Calculated properties

Crystal & System & Method & net number of unpaired spins at a separation of 2.2 Å \\
\hline
pair of neutral Li and V atoms in vacuum & most stable electronic state found within the spin-unrestricted approach & scalar-relativistic r²SCAN & 4 \\